DFT results

crystal, symmetry, measured, functional, result
Rb₂Zn₂O₃, "Pbam, no. 55", -, DFT (r2SCAN), net magnetic moment μ 0.0 μ_B/atom
CaAgPb, P-6m2, -, DFT (r2SCAN), net magnetic moment μ 0.0 μ_B/atom
Th2Se5, P42/nmc, -, rev-vdW-DF2, net magnetic moment μ 0.0 μ_B/atom
ThAl₃, "P6₃/mmc, no. 194", -, r2SCAN+rVV10, volume 21 A^3/atom
Mg₃Pt₃Sn₂Ge, "Imm2, no. 44", -, DFT (r2SCAN), "α_sol (flat surface) 24 %; plasmonic FOM (−Re ε/Im ε) at 532 nm 2.22; reflectivity at 532 nm 75 %; visible light transmission (VLT) at 10 nm film thickness 59 %; reflectance difference between polarizations at 532 nm 1 points; Ep,mid/Ep,max of the three principal plasma energies 0.93"
CsAg, "Pm3̄m, no. 221", -, DFT (r2SCAN), density 4.58 g/cm3; cohesive energy 1.67 eV atom⁻¹; electronic DOS g(EF) 0.025 per eV per atom
perovskite LaZrO₂N, -, -, r2SCAN+rVV10, density 6.56 g/cm3; decomposition energy ΔEd (compound minus competing phases) 15 meV atom⁻¹; cohesive energy 7.25 eV atom⁻¹
HgZn2S3, Cmc21, -, hybrid DFT (HSE06), calculated direct gap Eg^dir 2.17 eV; calculated band gap with SOC 2.16 eV; density 5.44 g/cm3; decomposition energy ΔEd (compound minus competing phases) 6 meV atom⁻¹
K₂PtCl₄, "P4/mmm, no. 123", density 3.38 g/cm³, DFT-PBE, density 3.18 g/cm3; decomposition energy ΔEd (compound minus competing phases) -7 meV atom⁻¹; cohesive energy 3.24 eV atom⁻¹
BeGa₂O₄, "I4̄2d, no. 122", -, "r2SCAN, averaged at 300 K", direction-averaged hole mass 4.76 m_e
TlSbS₄, "P4/nbm, no. 125", -, rev-vdW-DF2, density 5.32 g/cm3; decomposition energy ΔEd (compound minus competing phases) 51 meV atom⁻¹
Y3CdTe4, Pm-3m, -, DFT-PBE, density 6.17 g/cm3; decomposition energy ΔEd (compound minus competing phases) 169 meV atom⁻¹; cohesive energy 3.96 eV atom⁻¹; electronic DOS g(EF) 0.50 per eV per atom
YAuO₂, "R3̄m, no. 166", -, hybrid DFT (HSE06), clamped-ion dielectric permittivity ε(∞) 4.73; wavenumber of the lowest optical phonon at the Γ point 100 cm^-1; wavenumber of the highest vibrational mode at the Brillouin zone center with TO–LO splitting 684 cm^-1
NaBeF3, Cc, -, r2SCAN+rVV10, volume 13 A^3/atom
LiOH, P213, "LiOH (P4/nmm): density 1.45 g/cm³ (298 K), cohesive energy 1111.1 kJ/mol (standard enthalpy of atomisation at 298 K)", r2SCAN+rVV10, density 1.64 g/cm3; decomposition energy ΔEd (compound minus competing phases) 69 meV atom⁻¹; cohesive energy 3.87 eV atom⁻¹
TlBiO₂, "C2/c, no. 15", -, r2SCAN+rVV10, net magnetic moment μ 0.0 μ_B/atom